Calculations on Cu2ZnSiTe2S2(100) surface (space group No. 42) with r²SCAN+rVV10 yield a γ_surf of 0.63 J/m².

With r²SCAN, we obtain for intermetallic Ti4TaIr(103) surface (space group No. 123) a γ_surf of 2.20 J/m².

Calculations on intermetallic ZrNb2Tc(001) surface (space group No. 71) with r²SCAN yield a γ_surf of 2.36 J/m².

Calculations on the (221) surface of Nb3V (space group Cmcm) with r²SCAN yield a γ_surf of 2.24 J/m².